Computed values

crystal	space group	system	expt.	functional	remark	theoretical band gap [eV]
Rb2NiF6 (rubidium hexafluoronickelate(IV))	Fm-3m, cubic	-	-	DD-RSH-CAM	-	8.5
CsRbOsO2F4	Cm	+1.5% biaxial strain in the (001) plane	-	r2SCAN	-	1.7
ordered ZnS0.4Te0.6	I-4m2, tetragonal	-	-	HSE06	-	2.2
LiYRhSb	F-43m	-	-	MS2	-	0.8
SnHf3O8	I-42m, tetragonal	+2.4% biaxial strain in the (001) plane	-	HSE06	-	5.1
BaPbF6 (barium hexafluoroplumbate)	R-3m, rhombohedral	on the lattice of BaSnF6	-	HSE06	-	5.4
CuRh2W	Fmmm, orthorhombic	-	-	PBEsol	doubtful: it relaxed to a cell whose proportions differ from the given one's by over 8%	0.0
Cs2InBr5	P4/mmm	-	-	DD-r²SCANH+SOC	-	4.8
InZn3LaBa	P3m1, trigonal	-	-	HSE12	-	0.0
AlAu5	P4/mmm, tetragonal	-	-	MS1	-	0.0
AlY3	Pm-3m, cubic	-	-	PBEsol	-	0.0
Al2Co	P4/mmm, tetragonal	-	-	HSE06	-	0.0
W2VTi	P4/mmm, tetragonal	-	-	PBEsol	-	0.0
ordered Ga0.75Al0.25As0.25Sb0.25P0.5	Pmm2, orthorhombic	-	-	HSE06	-	1.2
ordered Hf0.5Ti0.5Al	P4/mmm, tetragonal	+1.5% shear strain between [001] and [110]	-	HSE06	-	0.0
ordered InTe0.5Se0.5	Cm, monoclinic	+1% uniaxial strain along [010]	-	HSE06+D3	-	1.1
stannite Cu2CdSnS4	I-42m	+2.4% uniaxial strain along [001], other dimensions held	unstrained Cu2CdSnS4 (stannite, I-42m): band gap 1.24 eV (300 K, direct, average or recommended value)	HSE06	-	1.2
Al3RhRu3Mo	Amm2, orthorhombic	-	-	HSE06	-	0.0
CuCNSe	P63mc	on the lattice of CuCNS	-	M08-HX	-	5.1
Lu2AlInO6	P21/c	-	-	HSE06	-	5.6
CuCo3Ta2	R-3m, rhombohedral	-	-	HSE06	-	0.0
GeSbF5	C2/c	-	-	vdW-DF3-opt1	-	2.6
SnLu2MgO6	R-3, rhombohedral	-	-	HSE06	-	5.5
ordered In0.5Ga0.375Al0.125Sb	P-4m2, tetragonal	-	-	sX-LDA	-	0.1